We ran binary-encounter-Bethe (BEB) theory on Hartree-Fock orbitals with an ωB97M-V threshold on gaseous Ni(CO)(PF3) (name: carbonyl(trifluorophosphine)nickel) (remark: not checked against measurements; its ionization threshold is unsure) and found that its electron-impact total ionization cross section (TICS) at 8 eV is 0.00557 Å².
We ran binary-encounter-Bethe (BEB) theory on Hartree-Fock orbitals with an ωB97M-V threshold on gaseous CoCp(SMe2) (name: (cyclopentadienyl)(dimethyl sulfide)cobalt) (remark: not checked against measurements) and found that its electron-impact total ionization cross section (TICS) at 8 eV is 0.344 Å², its electron-impact total ionization cross section (TICS) at 10 eV is 1.25 Å², its electron-impact total ionization cross section (TICS) at 12 eV is 2.33 Å², its electron-impact total ionization cross section (TICS) at 15 eV is 4.34 Å², its electron-impact total ionization cross section (TICS) at 20 eV is 8.79 Å² and its electron-impact total ionization cross section (TICS) at 30 eV is 15.8 Å².
When gaseous MnCp(CO)(PH3) (name: carbonyl(cyclopentadienyl)(phosphine)manganese) is calculated with binary-encounter-Bethe (BEB) theory on Hartree-Fock orbitals with an ωB97M-V threshold (remark: not checked against measurements; a ground state's spin is unsure), the electron-impact total ionization cross section (TICS) at 8 eV is 0.398 Å², the electron-impact total ionization cross section (TICS) at 10 eV is 1.11 Å², the electron-impact total ionization cross section (TICS) at 12 eV is 2.07 Å², the electron-impact total ionization cross section (TICS) at 15 eV is 3.64 Å², the electron-impact total ionization cross section (TICS) at 20 eV is 7.62 Å² and the electron-impact total ionization cross section (TICS) at 30 eV is 13.9 Å².
We ran binary-encounter-Bethe (BEB) theory on G0W0 levels//ωB97X-D3(BJ) on gaseous Rh(allyl)2 (name: bis(allyl)rhodium) (remark: not checked against measurements) and found that its electron-impact total ionization cross section (TICS) at 8 eV is 0.107 Å², its electron-impact total ionization cross section (TICS) at 10 eV is 1.11 Å², its electron-impact total ionization cross section (TICS) at 12 eV is 2.68 Å², its electron-impact total ionization cross section (TICS) at 15 eV is 5.59 Å², its electron-impact total ionization cross section (TICS) at 20 eV is 10.8 Å² and its electron-impact total ionization cross section (TICS) at 30 eV is 17.9 Å².
We ran binary-encounter-Bethe (BEB) theory on G0W0 levels//ωB97X-D3(BJ) on gaseous Ti(NMe2)2 (name: bis(dimethylamido)titanium) (remark: not checked against measurements) and found that its electron-impact total ionization cross section (TICS) at 8 eV is 0.456 Å², its electron-impact total ionization cross section (TICS) at 10 eV is 1.60 Å², its electron-impact total ionization cross section (TICS) at 12 eV is 2.90 Å², its electron-impact total ionization cross section (TICS) at 15 eV is 5.18 Å², its electron-impact total ionization cross section (TICS) at 20 eV is 10.0 Å² and its electron-impact total ionization cross section (TICS) at 30 eV is 16.7 Å².
We ran binary-encounter-Bethe (BEB) theory on Hartree-Fock orbitals with an ωB97M-V threshold on gaseous Ti(NMe2)3(SMe) (name: tris(dimethylamido)(methanethiolato)titanium) (remark: not checked against measurements) and found that its electron-impact total ionization cross section (TICS) at 8 eV is 0.0651 Å², its electron-impact total ionization cross section (TICS) at 10 eV is 0.779 Å², its electron-impact total ionization cross section (TICS) at 12 eV is 2.35 Å², its electron-impact total ionization cross section (TICS) at 15 eV is 5.24 Å², its electron-impact total ionization cross section (TICS) at 20 eV is 12.1 Å² and its electron-impact total ionization cross section (TICS) at 30 eV is 22.5 Å².
When gaseous ZrBr2 (name: zirconium dibromide) is calculated with binary-encounter-Bethe (BEB) theory on G0W0 levels//ωB97X-D3(BJ) (remark: not checked against measurements), the electron-impact total ionization cross section (TICS) at 8 eV is 0.0650 Å², the electron-impact total ionization cross section (TICS) at 10 eV is 0.597 Å², the electron-impact total ionization cross section (TICS) at 12 eV is 1.70 Å², the electron-impact total ionization cross section (TICS) at 15 eV is 4.54 Å², the electron-impact total ionization cross section (TICS) at 20 eV is 8.12 Å² and the electron-impact total ionization cross section (TICS) at 30 eV is 12.0 Å².
We ran binary-encounter-Bethe (BEB) theory on G0W0 levels//ωB97X-D3(BJ) on gaseous GaMe2(NMe3) (name: dimethyl(trimethylamine)gallium) (remark: not checked against measurements) and found that its electron-impact total ionization cross section (TICS) at 8 eV is 0.571 Å², its electron-impact total ionization cross section (TICS) at 10 eV is 1.20 Å², its electron-impact total ionization cross section (TICS) at 12 eV is 2.09 Å², its electron-impact total ionization cross section (TICS) at 15 eV is 4.18 Å², its electron-impact total ionization cross section (TICS) at 20 eV is 8.92 Å² and its electron-impact total ionization cross section (TICS) at 30 eV is 15.6 Å².
When gaseous ZrHF (name: fluorohydridozirconium) is calculated with binary-encounter-Bethe (BEB) theory on G0W0 levels//ωB97X-D3(BJ) (remark: not checked against measurements), the electron-impact total ionization cross section (TICS) at 8 eV is 0.235 Å², the electron-impact total ionization cross section (TICS) at 10 eV is 0.871 Å², the electron-impact total ionization cross section (TICS) at 12 eV is 1.68 Å², the electron-impact total ionization cross section (TICS) at 15 eV is 2.77 Å², the electron-impact total ionization cross section (TICS) at 20 eV is 4.39 Å² and the electron-impact total ionization cross section (TICS) at 30 eV is 6.12 Å².
We ran binary-encounter-Bethe (BEB) theory on G0W0 levels//ωB97X-D3(BJ) on gaseous Nb(NMe2) (name: (dimethylamido)niobium) (remark: not checked against measurements) and found that its electron-impact total ionization cross section (TICS) at 8 eV is 1.12 Å², its electron-impact total ionization cross section (TICS) at 10 eV is 2.74 Å², its electron-impact total ionization cross section (TICS) at 12 eV is 4.24 Å², its electron-impact total ionization cross section (TICS) at 15 eV is 6.33 Å², its electron-impact total ionization cross section (TICS) at 20 eV is 9.69 Å² and its electron-impact total ionization cross section (TICS) at 30 eV is 13.8 Å².
When gaseous VMe4 (name: tetramethylvanadium) is calculated with binary-encounter-Bethe (BEB) theory on G0W0 levels//ωB97X-D3(BJ) (remark: not checked against measurements), the electron-impact total ionization cross section (TICS) at 8 eV is 0.00527 Å², the electron-impact total ionization cross section (TICS) at 10 eV is 0.162 Å², the electron-impact total ionization cross section (TICS) at 12 eV is 1.04 Å², the electron-impact total ionization cross section (TICS) at 15 eV is 3.02 Å², the electron-impact total ionization cross section (TICS) at 20 eV is 7.26 Å² and the electron-impact total ionization cross section (TICS) at 30 eV is 13.0 Å².
When gaseous Ta(NEtMe)3 (name: tris(ethylmethylamido)tantalum) is calculated with binary-encounter-Bethe (BEB) theory on G0W0 levels//ωB97X-D3(BJ) (remark: not checked against measurements), the electron-impact total ionization cross section (TICS) at 8 eV is 2.37 Å², the electron-impact total ionization cross section (TICS) at 10 eV is 4.28 Å², the electron-impact total ionization cross section (TICS) at 12 eV is 6.27 Å², the electron-impact total ionization cross section (TICS) at 15 eV is 10.6 Å², the electron-impact total ionization cross section (TICS) at 20 eV is 19.6 Å² and the electron-impact total ionization cross section (TICS) at 30 eV is 32.1 Å².
When gaseous Ru(NH2)2 (name: diamidoruthenium) is calculated with binary-encounter-Bethe (BEB) theory on G0W0 levels//ωB97X-D3(BJ) (remark: not checked against measurements; a ground state's spin is unsure), the electron-impact total ionization cross section (TICS) at 8 eV is 0.125 Å², the electron-impact total ionization cross section (TICS) at 10 eV is 0.977 Å², the electron-impact total ionization cross section (TICS) at 12 eV is 2.24 Å², the electron-impact total ionization cross section (TICS) at 15 eV is 4.09 Å², the electron-impact total ionization cross section (TICS) at 20 eV is 6.92 Å² and the electron-impact total ionization cross section (TICS) at 30 eV is 10.5 Å².
When gaseous In(OH)(Me-amd)2 (name: bis(N,N'-dimethylacetamidinato)(hydroxo)indium) is calculated with binary-encounter-Bethe (BEB) theory on Hartree-Fock orbitals with an ωB97M-V threshold (remark: not checked against measurements), the electron-impact total ionization cross section (TICS) at 8 eV is 0.108 Å², the electron-impact total ionization cross section (TICS) at 10 eV is 0.736 Å², the electron-impact total ionization cross section (TICS) at 12 eV is 1.69 Å², the electron-impact total ionization cross section (TICS) at 15 eV is 4.15 Å², the electron-impact total ionization cross section (TICS) at 20 eV is 10.6 Å² and the electron-impact total ionization cross section (TICS) at 30 eV is 21.0 Å².
When gaseous InH (name: indium monohydride) is calculated with binary-encounter-Bethe (BEB) theory on G0W0 levels//ωB97X-D3(BJ) (remark: not checked against measurements), the electron-impact total ionization cross section (TICS) at 8 eV is 0.00661 Å², the electron-impact total ionization cross section (TICS) at 10 eV is 0.674 Å², the electron-impact total ionization cross section (TICS) at 12 eV is 1.28 Å², the electron-impact total ionization cross section (TICS) at 15 eV is 2.20 Å², the electron-impact total ionization cross section (TICS) at 20 eV is 3.34 Å² and the electron-impact total ionization cross section (TICS) at 30 eV is 4.57 Å².
When gaseous Zn(NEt2) (name: (diethylamido)zinc) is calculated with binary-encounter-Bethe (BEB) theory on Hartree-Fock orbitals with an ωB97M-V threshold (remark: not checked against measurements), the electron-impact total ionization cross section (TICS) at 8 eV is 0.173 Å², the electron-impact total ionization cross section (TICS) at 10 eV is 0.961 Å², the electron-impact total ionization cross section (TICS) at 12 eV is 1.67 Å² and the electron-impact total ionization cross section (TICS) at 15 eV is 3.16 Å².